When a N3≡Ga• dangling bond near the Si3N4/Al0.25Ga0.75N polar-face interfaces (0.6 Å into the Al0.25Ga0.75N from interface 1, the metal face, (0001), of Al0.25Ga0.75N against Si3N4, total charge 0, reaction: Ga-H + HF → Ga-F + H2) is calculated with r2SCAN meta-GGA (remark: one path at one site in one model; the bonds that change differ from those named; the start was held apart, and is no minimum; not checked against measurements), the ΔE_rxn is -2.52 eV. When the reaction Si-Si + HF → Si-F + H-Si of one molecule with one Si-Si bond in silicon-rich hydrogenated amorphous silicon nitride (SiN:H) with 13% H (modelled as Si52N56H16) (at one 2.56 Å bond picked for a low transition state, with the attacked Si bonded to 1 H, 2 N and 1 Si, and the leaving Si to 1 N and 3 Si at angles of 89°, 118° and 126° to the bond, in the product) is calculated with r²SCAN+rVV10 (remark: the glass is a bond-switching model), the attacked silicon to leaving silicon distance is 3.59 Å, the Si···F separation of the attacked centre and the guest molecule's F is 1.61 Å, the distance between the attacking molecule's fluorine and the transferring hydrogen is 2.12 Å and the d(Si_leaving–H_transferred) is 1.48 Å.